First-principles data

| Compound | Symmetry | Theory | Remark | Mean density of states in a window of roughly ±0.2 eV centred on E_F [states/eV per atom] | Highest spin magnetic moment among all atomic sites [μ_B] | Maximum absolute site-resolved orbital moment m_orb [μ_B] |
|---|---|---|---|---|---|---|
| PuSi3 | Pm-3m | PBEsol+SOC | not the ground state; doubtful | 1.190 | 3.257 | 1.597 |